DFT results

## CaMn2Sb2 (P-3m1)
DFT (PBEsol) results
remark: not the ground state; doubtful
net magnetic moment μ: 1.22 μB per atom

## Ga5AlCu2Ce2 (Amm2)
DFT (PBEsol) results
net magnetic moment μ: 0.08 μB per atom